Crystal & Theory & Remark & Enthalpy change of the reaction at 298 K [kJ mol⁻¹] \\
\hline
gas-phase reaction SnCl3(NHEt) → SnHCl3 + HN=CHMe & r2SCAN-D4//PBE0-D3(BJ) & not checked against measurements & 98.4 \\